First-principles data

Within r2SCAN, RuSi (ruthenium monosilicide) (space group Pm$\bar{3}$m) (under a constant hydrostatic tension of 2 GPa, in tension along [111], other stresses relaxed, stress and strain counted from the hydrostatic state) is found to have a Ru-Si bond length (most elongated bond of this type) under a tensile strain of 0% of 2.529 Å, a Ru-Si bond length (most elongated bond of this type) under a tensile strain of 1% of 2.554 Å, a Ru-Si bond length (most elongated bond of this type) under a tensile strain of 2.5% of 2.592 Å and a Ru-Si bond length (most elongated bond of this type) under a tensile strain of 5% of 2.656 Å.